r²SCAN+U predicts that Mg14CoFeO16 (Pmmm) has a magnetization M of 0.0 μB per atom.